Co8RhS8 [I4/mmm, No. 139], P dopant on a S site (P_S) (5-fold site), 1-in-16 replacement by HSE06 -> energy of substitution -0.27 eV
Au6In2Pd [C2/m, No. 12], (100) slab, 8.9 Å thick by LDA (remark: doubtful: it includes the strain energy of another functional's geometry) -> surface energy per unit area 1.41 J/m^2